(101)-oriented alpha-cristobalite SiO2 with 4.9 Q3 Si-OH surface sites per nm², band of the bend of OH bonded to Si (mixed with the Si-O stretch of OH bonded to Si; motion of the slab's own bonds; the higher in wavenumber of 2 such; one mode per cell) at the reacting site after the step O-SiMe3* + [AlMe2(OiPr)]2 → O-Al2Me3(OiPr)2* + SiMe4 (earlier: SiMe3(NMe2) binds at O-H and loses NMe2 as HNMe2), 1.6 nm² cell
functional: DFT-PBEsol
remark: such values missed their lab check in r2SCAN+rVV10; the product may have lower forms
band position (harmonic approximation): 950 cm⁻¹